{"compound": "Ba3AuAl4", "space_group": "Pmmn", "method": "r2SCAN", "⟨V_Bader⟩(Ba) [Å³]": 31.8, "⟨V_Bader⟩(Au) [Å³]": 36.5, "⟨V_Bader⟩(Al) [Å³]": 30.8}